Within HSE06 hybrid DFT, Heusler GaCu2Sc(110) surface (slab thickness = 6.5 Å) is found to have a calculated E_g of 0.00 eV.

A neutral As vacancy (next to 4 Ga) in InGa3P2As2 (space group P3m1) (32-atom cell) was studied in DFT (PBEsol) (remark: doubtful), where its net spin magnetic moment per cell equals 0.215 Bohr magnetons and its largest atomic spin magnetic moment equals 0.021 Bohr magnetons.

P substituting for Zn in ZnWO4 (space group P2/c) (1 in 8) was studied in LDA+U, where its net spin magnetic moment per cell equals 1 Bohr magnetons and its largest atomic spin magnetic moment equals 0.548 Bohr magnetons.

Within r2SCAN meta-GGA, In on the Ir site (InIr) in Zn3AuRhIrZr3 (space group P3) (site fraction 1/6) is found to have an electronic DOS in a window of about ±0.4 eV centered on the Fermi energy of 0.563 states/eV per atom.

Co substituting for Bi in tetragonal zircon BiVO4 (space group I41/amd) (12.5% Co) was studied in HSE06 hybrid DFT, where its lattice parameter a equals 7.207 Å, its lattice parameter c equals 6.447 Å and its change in cell volume per atom equals -2.232 %.

A neutral Cd antisite on the In site (CdIn) (site 2 of 2) in CdIn2SnO6 (cadmium indium tin oxide) (space group R3) (30-atom simulation cell) was studied in r2SCAN meta-GGA, where its net spin magnetic moment per cell equals 1 Bohr magnetons and its largest atomic spin magnetic moment equals 0.149 Bohr magnetons.

Bi on the Mo site (BiMo) (site 1 of 2) in ZrTaMo2S8 (zirconium tantalum molybdenum sulfide) (space group Pmm2) (site fraction 1/4) was studied in r2SCAN+SOC, where its electronic DOS in a window of about ±0.4 eV centered on the Fermi energy equals 0.416 states/eV per atom.

Within SOGGA, Sb5As3Se12 (space group Pm) is found to have a calculated E_g of 0.54 eV.

Within HSE06 hybrid DFT, Hg substituting for In in In2Ga3As4Sb (space group F222) (1 in 6) is found to have a substitutional energy of 0.87 eV.

ZrWGe (zirconium tungsten germanide) (space group Pnma) was studied in DFT (PBEsol), where its Debye temperature from elastic constants equals 386.2 K.

Within PET-OMat-S (machine-learned potential), a neutral Al vacancy (site 1 of 2) in WAlN2 (space group P3m1) (32-atom cell, from the pure elements) is found to have a defect formation energy of 4.85 eV.

Cd on the Zn site (CdZn) in ZnTe (zinc telluride) (3.7% Cd substitution) was studied in MS-PBEl, where its calculated largest E_g near the Fermi energy equals 1.329 eV and its calculated HOMO-LUMO gap equals 1.329 eV. As measured, undoped ZnTe (F-43m) has a band gap of 2.3 eV (300 K).

A (110)-oriented surface of K2NiF6 (potassium nickel fluoride) (space group Fm-3m) (slab thickness = 11.4 Å) was studied in HSE06 hybrid DFT, where its ionization energy equals 10.12 eV.

Within r2SCAN+rVV10, P on the Bi site (PBi) (5-fold site) in BiAt (space group C2/m) (site fraction 1/12) (remark: doubtful: it includes the strain energy of another functional's geometry) is found to have a substitutional energy of 1.47 eV.

LiSrBi intermetallic (space group P4/nmm) was studied in DFT (PBEsol), where its single-crystal elastic constant C44 equals 23.25 GPa, its Hill-averaged Poisson ratio equals 0.215, its longitudinal sound velocity v_l (polycrystalline) equals 3.240 km/s, its transverse sound velocity v_t of the polycrystalline aggregate equals 1.952 km/s and its Debye temperature from elastic constants equals 210.4 K.

A (110)-oriented surface of Sr2Ta2O7 (strontium tantalum oxide) (space group C2/m) (slab thickness = 11.2 Å) was studied in r2SCAN meta-GGA, where its specific surface energy equals 0.62 J m-2.